With DFT (PBEsol), we obtain for SNAS (Sr<sub>3</sub>Al<sub>3</sub>Si<sub>2</sub>NbO<sub>14</sub>) a bulk modulus K of 102 GPa. With HSE06 hybrid DFT, we obtain for MgLa2CoC in P4/mmm (at 8 GPa) a calculated bandgap of 0.0 eV. With DFT (PBEsol), we obtain for BiAlPd6 in No. 38 a near-Fermi-level density of states (DOS, window half-width ≈ 0.4 eV) of 0.454 states/eV per atom. With EAM (force field), we obtain for FeCo<sub>2</sub>Ni<sub>9</sub> in P4/mmm, no. 123 an isotropic shear modulus μ (Hill approximation) of 76.55 GPa, a VRH Young's modulus of 200.2 GPa, an elastic tensor component C<sub>11</sub> of 226.9 GPa, an elastic tensor component C<sub>12</sub> of 146.6 GPa, an elastic tensor component C<sub>13</sub> of 147.4 GPa and an elastic tensor component C<sub>33</sub> of 225.6 GPa.